Computed values

When Ag on Si's site in 3C-SiC (F-43m) (neutral, 3 unpaired electrons) is calculated with hybrid DFT (HSE06) (remark: from a small supercell, whose images affect the defect strongly), the onsite force constant Φ_ii of the silver atom along any direction is 11.7 eV/Å².